DFT results

Task: estimate the hybrid DFT (HSE06) result for intact La–O bond near the amorphous La2O3/amorphous SiO2 interface (0.1 Å into the amorphous SiO2 from interface 1, total charge 0, reaction: La-O + H2O → La-OH + H-O) (remark: one path at one site in one model; the bonds that change differ from those named; not checked against measurements).
Answer: energy of the initial state relative to the neutral site alone and H2O in the gas -0.51 eV, energy of the transition state relative to the neutral site alone and H2O in the gas 2.27 eV and energy of the final state relative to the neutral site alone and H2O in the gas 2.06 eV